Compound, Symmetry, Case, Functional, Remark, a_iso(⁹¹Zr) [MHz]
monoclinic ZrO2, -, "nearest-neighbor Ga_Zr–Sc_Zr pair, charge -1, spin 1/2, about C1 symmetry, nucleus: Zr with 7 O at 2.05 to 2.27 Å, 3.68 Å from the atom with the most spin", r²SCAN on HSE06 geometries, this charge is never the stable one; the isotropic part is numerically unsure by about 3 MHz; the isotropic part lacks core polarization; in a test radical the isotropic part was over 25% off the all-electron value, 0.71
monoclinic HfO2, "P21/c, monoclinic", "nearest-neighbor Nb_Hf–Zr_Hf pair, charge 0, spin 1/2, about C1 symmetry, nucleus: Zr with 7 O at 2.04 to 2.27 Å, part of the defect, 3.92 Å from the atom with the most spin", PBEsol on HSE06 geometries, hardly checked against measurements for such a metal; the isotropic part is numerically unsure by about 3 MHz; the isotropic part lacks core polarization, 0.70